At the r2SCAN meta-GGA level, rhombohedral Al₃K₂RbF₁₂ (R3̄m) shows an average volume per atom of 14.2 Å³ per atom.
At the r²SCAN+U level, cubic ZrCoSr₂O₆ (Fm3̄m) shows a m*_DOS (electrons) of 3.0 m0, a conduction band effective density of states Nc at 300 K of 1.3e+20 per cm³, a separation between the lowest conduction band and the next one of the same spin of 0.23 eV, a hole eff. mass of 1.9 m0, a density of states effective mass of holes of 4.3 m0 and a Nv at 300 K of 2.2e+20 per cm³.
At the r²SCAN+U level, monoclinic V₂FeAg₃O₈ (C2/c) shows an electric field gradient Vzz at Fe of 1.77 ×10²¹ V/m², a η of the EFG at Fe of 0.96, an electric field gradient Vzz at V of -1.73 ×10²¹ V/m², a η of the EFG at V of 0.89, a magnitude of e²qQ/h at the V site of 2.18 MHz and a highest V NQR frequency of 0.427 MHz.
According to r2SCAN meta-GGA, tetragonal PtMoZrHf (P4mm) has an unscreened plasma energy of the conduction electrons of 4.72 eV, a lowest of the three principal unscreened plasma energies of 4.21 eV, an energy of the lowest-lying plasmon of 13.51 eV, a solar absorptance of an opaque sample of 40 %, a T_vis of a 10 nm film of 18 % and a hyperbolic spectral bandwidth Δ(ħω) of 0.00 eV.